Simulation summary

Formula & Symmetry & System & Functional & Result \\
\hline
Al$_{5}$As$_{2}$BNP$_{3}$ & Pm, No. 6 & biaxial ε$_{∥}$ = +1%, (100) plane & HSE & theoretical smallest direct gap 0.701 eV; strain energy 2.175 meV atom⁻¹; avg. in-plane stress (+ = tension) 1.984 GPa \\
AuO$_{3}$Y & R$\bar{3}$c, No. 167 & - & GGA-PBEsol & cell volume per atom 13 A^3/atom \\